Simulation summary

Compound; Theory; Remark; Grain-boundary energy γ_GB [J m⁻²]; Excess volume per unit area [Å]
Σ75 (7-51)[11-2] symmetric tilt grain boundary in bcc Mo; r2SCAN; this method missed its lab check; 2.057; 0.20